Simulation summary

* In5AuRh6 (Cmmm): r2SCAN meta-GGA (remark: metallic, and in good metals electrons carry most of the heat) bulk over shear modulus 2.55, longitudinal sound speed 4.76 km/s, transverse sound speed 2.42 km/s, mean sound speed 2.71 km/s, Debye temperature 318 K, minimum lattice thermal conductivity 0.83 W/(m K)
* beta-AuSe: r2SCAN meta-GGA states at the Fermi level 0.11 per eV per atom
* ZrPa8S17 (C2/m): r2SCAN meta-GGA states at Fermi level with spin-orbit coupling 0.78 per eV per atom
* In5AgTe8 (P-42m): r2SCAN+rVV10 shifted to the HSE06 gap calculated onset above band gap 0.09 eV, onset of direct absorption at 10 per μm 2.20 eV, direct absorption at 589 nm 9.8 per μm, efficiency of an ideal solar cell 0.5 μm thick by direct absorption 29.7 %
* K4CrO4(NO3)2 (P21/c): r2SCAN meta-GGA field gradient Vzz (Cr) -0.86 ×10²¹ V/m², field gradient's asymmetry (Cr) 0.35, quadrupole coupling size (Cr) 3.14 MHz, highest NQR line (Cr) 1.60 MHz
* AlGaCoFe (Pmmm): r2SCAN + spin-orbit coupling magnetic anisotropy constant 1.32 MJ/m³, magnetic anisotropy energy 0.20 meV per magnetic atom, spin magnetisation 0.20 T
* Ir2NbTi5 (P-4m2): r2SCAN meta-GGA resistivity times mean free path along worst axis 19.4 ×10⁻¹⁶ Ω m²
* Y4As2PSe (P2/m): r2SCAN meta-GGA unscreened plasma energy of free electrons 3.92 eV, lowest plasmon 1.20 eV, width of clear window above plasmon 0.33 eV, sunlight absorbed by an opaque piece 63 %, daylight through a 10 nm film 52 %, width of hyperbolic range 0.00 eV
* IrCoSrGe2 (I-4m2): r2SCAN meta-GGA states at the Fermi level 0.28 per eV per atom
* Sr2PdAu3As4 (P-4m2): r2SCAN meta-GGA absorption of a small sphere in water (400 to 700 nm) 21 μm²/μm³, absorption of a small sphere in water (700 to 1350 nm) 8.4 μm²/μm³
* C7H7FN2S (P21/c): r2SCAN+rVV10 shifted to the HSE06 gap refractive index at long wavelengths 1.82, electronic permittivity 3.30, refractive index at 589 nm 1.87, birefringence at long wavelengths 0.385, birefringence at 589 nm 0.442, Abbe number 20
* PtAgTe4 (P2/m): r2SCAN+rVV10 electrons per atom (filled shells, Ag 4d) 9.8, band centre from the Fermi level (filled shells, Ag 4d) -4.94 eV, electrons per atom (filled shells, Pt 5d) 8.9, band centre from the Fermi level (filled shells, Pt 5d) -4.13 eV, electrons per atom (filled shells, Te 5s) 1.9, band centre from the Fermi level (filled shells, Te 5s) -11.67 eV